DFT results

CaK4Cl6 in No. 167
functional: r2SCAN + SOC
spin splitting of the valence band: 0.00 meV
spin-splitting parameter α of the valence band: 0.00 eV Å
spin splitting ΔCB: 0.00 meV
k-linear conduction-band spin-splitting coefficient: 0.00 eV Å